crystal	system	functional	remark	result
reaction SiH3N(C(CH3)(NCH3))(CH3)* → Me-amd* + SiH3* on Sc/Si-terminated ScSi(010) (axes c < a < b)	Me-amd: N,N'-dimethylacetamidinate	RPBE//rev-vdW-DF2	it probably has a faster way to split	activation barrier from the adsorbed reactant 0.14 eV; energy of the transition state relative to the gas-phase reactant -0.74 eV
CH2NH2* dissociation to CH2* + NH2* on RuAl(100)-Al	-	optB88-vdW//rev-vdW-DF2	the same calculation in rev-vdW-DF2 missed its lab check; a stray imaginary mode, so a lower structure may lie near	activation barrier from the adsorbed reactant 1.30 eV
conversion of cyclo[CH(SiI3)CHCHCHCH]* to cyclo[CH(SiI2)CHCHCHCH]* + I* over Si-terminated t-MoSi2(112) (t = tetragonal)	-	rev-vdW-DF2	this method missed its lab check; the barrier may be too low, as DFT didn't follow the whole path	activation barrier from the adsorbed reactant 0.41 eV; energy of the transition state relative to the gas-phase reactant -1.74 eV
reaction Ru(cyclo[C(CHCH3)CHCHCHCH])(EtCp)* → Ru(EtCp)* + cyclo[C(CHCH3)CHCHCHCH]* on Ru/Si-terminated CsCl-type RuSi(110)	-	RPBE//rev-vdW-DF2	-	activation barrier from the adsorbed reactant 0.05 eV